Simulation summary

- ZrSn2N4 (space group Pm): DFT-PBEsol ΔE_f -0.33 eV/atom
- TiSnPb2O6 (space group Fm-3m, #225): DFT-r2SCAN (remark: doubtful: it includes the strain energy of another functional's geometry) ΔE_f -2.03 eV/atom
- cubic indium nitride: PET-OMat-S (machine-learned potential) ΔE_f 0.04 eV/atom; vs experiment: InN (P63mc): formation enthalpy -4.2 kcal/mol (298 K)
- ordered NbW0.5Mo0.5S4 (space group Pmm2, #25): MACE-MPA-0 (machine-learned potential) (remark: doubtful: it includes the strain energy of another functional's geometry) ΔE_f -0.91 eV/atom